Calculated properties

crystal  symmetry  system  theory  remark  result
InAlPSb  P-4m2  on the lattice of InAlAsSb  r²SCAN  without LO-TO splitting  highest-frequency Γ mode without LO–TO splitting 361 cm-1
Nb3Co8Al  R3m  -  PET-OMat-S (machine-learned potential)  -  ΔEf -0.20 eV atom⁻¹
ordered NiGe0.5Si0.5  Pmn21  -1% uniaxial strain along [100]  PET-OMAD-S (machine-learned potential)  -  strain-induced change in total energy 0.187 meV atom⁻¹; uniaxial stress (tension positive) -0.471 GPa
YH2F  P4/mmm  at 6 GPa  HSE06@PBE  -  theoretical electronic band gap 3.42 eV
Li3Cd  Fm-3m  -  PET-OMat-S (machine-learned potential)  -  lowest Γ-point phonon frequency excluding acoustic modes (imaginary reported as negative) 169.2 cm-1
Nb3AlC2  P63/mmc  -2% biaxial strain in the (0001) plane  r²SCAN  -  εzz (z normal to the (0001) plane) 1.488 %
Fe3N4  Fd-3m  -  LDA  -  theoretical electronic band gap 0.00 eV
PbPS3  -  2D form, +2% biaxial strain in its plane  LAK  -  valence band maximum below the vacuum level 6.50 eV